DFT results

* anatase TiO2 in I41/amd, Na migration by the interstitial mechanism, path: the lowest for long-range travel, charge +1: r²SCAN (remark: not checked against measurements) lowest principal value of the saddle's elastic dipole less the ground state's orientation average (positive if it expands the crystal) -7.2 eV, middle principal value of the saddle's elastic dipole less the ground state's orientation average (positive if it expands the crystal) 5.1 eV, highest principal value of the saddle's elastic dipole less the ground state's orientation average (positive if it expands the crystal) 9.5 eV
* Si(100)-(2×1):H with one H on each dimer atom, etch step (*Si)2(*SiH)SiH + HF(g) + HF(g) → (*Si)2(*SiH)SiF + HF(g) + H2(g) (HF replacing H, with a second HF as the proton's relay), 1.18 nm^2 surface supercell: r2SCAN+rVV10 length of the new Si-F bond in the product 1.61 Å
* intact Si–Si bond close to the Si4O5N2/Si(001) interface, 1.0 Å into the Si from interface 1, total charge 0, reaction: Si-Si + NH3 → Si-NH2 + H-Si: r2SCAN+rVV10 (remark: one path at one site in one model; not checked against measurements) energy of the initial state relative to the neutral site alone and NH3 in the gas -0.50 eV, energy of the transition state relative to the neutral site alone and NH3 in the gas 1.86 eV, energy of the final state relative to the neutral site alone and NH3 in the gas 0.22 eV
* cubic BAs, interstitial Cl (Cl_i) diffusion, path: the lowest for long-range travel, charge +1: GGA-PBEsol (remark: not checked against measurements) migration barrier 1.57 eV, migration volume (positive if pressure raises the barrier) 1.6 Å³, slope of the migration barrier with tensile biaxial strain in the (001) plane (minimum over orientations) -90 meV/%, slope of the migration barrier with tensile biaxial strain in the (001) plane (maximum over orientations) 118 meV/%, slope of the migration barrier with tensile strain under uniaxial stress along [110] (minimum over orientations) -97 meV/%, slope of the migration barrier with tensile strain under uniaxial stress along [110] (maximum over orientations) 81 meV/%
* bare W(110), HfI4 adsorbed on a full inhibitor layer of ethanol (bound by EtOH → C2H5O* + ½ H2; 6.7 per nm²), 1.48 nm² cell, gas at 10 Pa: transition-state theory on r2SCAN+rVV10 (remark: not checked against measurements; with estimated vibrations) log10 of the equilibrium fractional coverage by the intact molecule, ignoring reactions (250 °C) -9.0
* bare Ru(0001), reaction TiBr4 → TiBr3* + Br*, 1.01 nm² cell: rev-vdW-DF2//r2SCAN+rVV10 (remark: not checked against measurements; other bonds change too) reaction energy (from the separated reactants to the adsorbed products) -4.02 eV
* antiparallel bilayer of H-MoTe2 in AbA CbC stacking, stacking listed bottom to top, anions in uppercase: optB86b-vdW (remark: not checked against measurements) interlayer shear mode of rigid layers 9.8 cm-1, interlayer breathing mode of rigid layers 21.8 cm-1
* the gas-phase dissociation HNiPr2 → (CH3)2CHNHCH(CH2)CH3 + H, parent molecule: diisopropylamine: PBE0-D3(BJ)//ωB97X-D3(BJ) (remark: not checked against measurements) bond dissociation energy at 0 K 4.15 eV
* gas-phase reaction SiEtCl3 → SiHCl3 + C2H4: CCSD(T)//PBE0-D3(BJ) (remark: not checked against measurements) reaction enthalpy at 298 K 142.8 kJ/mol
* gas-phase reaction Al(CH3CH(CH2)CH3)2(Me-amd) → Al(CH3CH(CH2)CH3)2 + Me-amd, Me-amd: N,N'-dimethylacetamidinate: a collision-limit estimate on CCSD(T)//PBE0-D3(BJ) with Lindemann falloff (remark: not checked against measurements; the program warned about an electronic state) log10 of an upper bound on the rate constant in s⁻¹ (300 °C, in 100 Pa of N2) -27.2
* Sc-substituted polar orthorhombic HfO2 with Sc on 18.8% of cation sites and 4.69% of the O sites vacant to compensate it, zero stress, one Hf26Sc6O61 special quasirandom structure (SQS): LDA (remark: not checked against measurements; the polar phase is strongly distorted; a more distorted form of the stress-free polar phase is lower) mean optical permittivity 5.07
* cubic Al in Fm-3m, cubic, substitutional Ga on the Al site at the 1/2⟨110⟩ edge dislocation, b = 1/2⟨110⟩, line direction ⟨112⟩, slip plane (111), defect spacing of 9.8 Å along the line: GGA-PBEsol distance from Ga to its nearest atom (in the bulk) 2.85 Å, Löwdin charge of Ga (in the bulk) -0.24 e
* the reaction H2* + I* → HI* + H* on Si-terminated hexagonal MoSi2(10-11): harmonic transition-state theory on optB88-vdW//rev-vdW-DF2 (remark: the same calculation in rev-vdW-DF2 missed its lab check on barriers; DFT didn't follow the whole path) log10 of the backward rate constant in s⁻¹ (300 °C, per site at unit coverages) 9.4
* V_O near the a-HfO2/a-InGa3Zn2O8 interface, a-HfO2 side, 2.0 Å from interface 1, local coordination 3 Hf + 1 Zn: HISS (remark: one site in one model; one charge is only metastable; includes a wider rearrangement of the stack; a charge may be bound only by the small cell; a lower structure may be missing; the same calculation in HSE06 missed its lab check) transition level above valence band of amorphous InGa3Zn2O8 (+2/+1) 5.98 eV
* amorphous Si2N2O with 1.7 NH2, 3.4 OH and 3.4 NH per nm², reaction N-H* + Hf(NEtMe)4 → N-Hf(NEtMe)3* + HNEtMe (Hf(NEtMe)4 = tetrakis(ethylmethylamido)hafnium), 1.18 nm² cell, gas at 10 Pa: transition-state theory on ωB97M-V//r2SCAN+rVV10 (remark: r2SCAN+rVV10 missed its lab check on sticking probabilities; crowded by its periodic images; its edge-sharing tetrahedra may be unusually reactive; one patch of a glass that a learned potential made; the slab has a lower form; with estimated vibrations) log10 of the net rate per site in s⁻¹, ignoring competing reactions (150 °C) 0.8, log10 of the net rate per site in s⁻¹, ignoring competing reactions (250 °C) -1.3, log10 of the net rate per site in s⁻¹, ignoring competing reactions (350 °C) -2.6, log10 of the net rate per site in s⁻¹, ignoring competing reactions (450 °C) -3.6
* CH3NC(CH3)NCH2/Rh(111) adsorption system: rev-vdW-DF2 (remark: this method missed its lab check on binding energies) harmonic free energy of adsorption at 10 Pa (200 °C) -1.56 eV, harmonic free energy of adsorption at 10 Pa (300 °C) -1.27 eV, harmonic free energy of adsorption at 10 Pa (400 °C) -0.97 eV
* gas-phase dissociation TiCpF3 → TiCpF2 + F: PBE0-D3(BJ)//ωB97X-D3(BJ) (remark: not checked against measurements) bond dissociation energy at 0 K 5.18 eV
* GaN in P63mc, Bi on N's site at the I1 stacking fault on (0001), charge 0: PBEsol on r2SCAN geometries (remark: not checked against measurements) segregation energy (on the site nearest the fault plane, negative if bound) -0.039 eV, segregation energy (on the lowest site near the fault, negative if bound) -0.073 eV
* Al on Zn's site with added H near the interface of amorphous HfO2 on amorphous InGaZn4O7, 6.8 Å into the amorphous InGaZn4O7 from interface 1: HISS (remark: one site in one model; not checked against measurements) passivation reaction energy (negative if exothermic) exchanging atoms with H2 molecules (Fermi level at mid-gap of amorphous InGaZn4O7) -1.31 eV
* reaction H3PO4 + Si(OH)(OSiH3)(NHSiH3)2 → SiH3(NH2) + Si(OH)(OSiH3)(NHSiH3)(OP(O)(OH)2) in water, solutes in molecular (undissociated) form, 1 M in pure water, implicit solvation only: LC-ωPBE-D3(BJ)/SMD//B3LYP-D4 (remark: checked against only a few measurements) Gibbs energy of reaction at 25 °C -31.1 kJ/mol
* H-terminated Si(001)-(2×1) except at the reaction site, reaction SiH2Cl* → SiH* + HCl(g) (elimination from an adsorbed fragment; the group's Cl leaves with one of its own H atoms) at the two atoms of one dimer (Ge-SiH2Cl and Ge-H), periodic surface cell, 2.36 nm²: HSE06-D3(BJ)//r2SCAN+rVV10 (remark: not checked against measurements) activation barrier (from the start of the path) 2.95 eV, reverse barrier (from the adsorbed products) 0.44 eV, overall barrier (largest rise from any state to a later one, desorption included) 2.95 eV
* neon–tin neutral-atom pair in isolation, spin-polarized (unrestricted), lowest state found: scalar-relativistic r2SCAN net number of unpaired spins (0.5 Å apart) 0.00, net number of unpaired spins (0.6 Å apart) 0.00, net number of unpaired spins (0.7 Å apart) 0.00, net number of unpaired spins (0.8 Å apart) 0.00, net number of unpaired spins (0.9 Å apart) 2, net number of unpaired spins (1 Å apart) 2
* gas-phase ion-pair formation e⁻ + P(vinyl)3 → P(vinyl)2⁺ + C2H3⁻ + e⁻: B2GP-PLYP-D3(BJ)//ωB97X-D3(BJ) (remark: not checked against measurements) thermochemical threshold energy at 0 K 9.86 eV
* the gas-phase dissociative electron attachment e⁻ + SiCl3(OSiMe3) → SiCl2(OSiMe3) + Cl⁻: PBE0-D3(BJ)//ωB97X-D3(BJ) (remark: not checked against measurements) thermochemical threshold energy at 0 K 1.19 eV
* amorphous SiO2 with 4.1×10¹⁴ OH/cm², tetraisopropoxohafnium adsorbed on a full inhibitor layer of bis(dimethylamino)dimethylsilane (bound by SiMe2(NMe2)2 + H* → SiC4H12N* + C2H7N; 2.1 per nm²), less one molecule per cell,, cell footprint 1.45 nm², gas pressure set to 10 Pa: transition-state theory on rev-vdW-DF2//r2SCAN+rVV10 (remark: not checked against measurements; crowded by its periodic images; one patch of a glass that a learned potential made; the reference layer relaxed to a lower form; the slab has a lower form; with estimated vibrations) log10 of the equilibrium fractional coverage by the intact molecule, ignoring reactions (250 °C) -6.5
* amorphous ternary oxide containing gallium and zinc in a mole ratio of 1 to 1, Ga atom (bonded to 3 O and 1 H; to 4 O without the defect; 1.73 Å from the defect) at an O vacancy holding one H (charge +1; as H on metal; the missing O was bonded to 3 Ga; nearest metals Ga at 1.7 Å, Ga at 2.0 Å, Ga at 2.7 Å, Zn at 3.2 Å and Zn at 3.2 Å): r²SCAN (remark: such values missed their lab check; a learned potential made the glass) quadrupole coupling C_Q of ⁷¹Ga 24.8 MHz, field-gradient asymmetry η 0.27
* amorphous carbon-doped silicon oxide (SiCOH) with a methyl/Si molar ratio of unity (represented by Si22C22O33H66), one HF molecule, most favorable site in one cell, center to nearest glass atom 2 Å before insertion, shortest contact after insertion 1.60 Å for H–O: r2SCAN on r2SCAN+rVV10 geometries (remark: not checked against measurements; the glass is a bond-switching model) solution energy (from the free gas, negative if bound) -0.44 eV
* regular network In-O bond near the interface of a-In3GaZn2O8 with an a-Al2O3 overlayer, 3.3 Å into the amorphous In3GaZn2O8 from interface 2, total charge 0, reaction: In-O + H2O → In-OH + H-O: HSE (remark: one path at one site in one model; an end point may not be fully relaxed; not checked against measurements) forward barrier 0.41 eV, reverse barrier 0.74 eV, reaction energy (final less initial state) -0.33 eV
* clean Mo(110), ordered monolayer of the sulfonic acid C4H10O3S (R-SO3H → RSO3* + ½ H2, R = butyl), coverage 3.58 molecules nm⁻², 1 per surface cell: optB88-vdW on rev-vdW-DF2 geometries (remark: not checked against measurements; noisy by about 0.05 eV) work function of the uncoated surface 4.85 eV
* gas-phase reaction SiH3(CH2tBu) → SiH2 + neopentane: ωB97M(2)//PBE0-D3(BJ) (remark: the same calculation in ωB97M-V missed its lab check) activation enthalpy at 298 K (one step) 292.5 kJ/mol
* rocksalt MgO, Co substituting for Mg, most favourable atomic arrangement for each defect charge: HSE (remark: the supercell may bias an open shell's anisotropy; not checked against measurements) isotropic principal value of the elastic dipole (positive if it expands the crystal) (charge -1, Fermi level at the valence band top) 3.6 eV
* Sr-substituted polar orthorhombic HfO2 with Sr on 3.12% of cation sites and 1.56% of the O sites vacant to compensate it, biaxially strained (+3%) (001) film, single Hf31SrO63 SQS, coherent polarization reversal by exchange of the polar and nonpolar spacer layers: HSE06 on r2SCAN+rVV10 geometries calculated band gap (at the transition state) 5.3 eV